As3 Ga5 N2 [C2, monoclinic] by MS2 (remark: doubtful: it includes the strain energy of another functional's geometry) → ΔE_f -0.22 eV atom⁻¹
Al1 As3 Ga1 In1 [P3m1, trigonal] by PBEsol → ΔE_f -0.29 eV atom⁻¹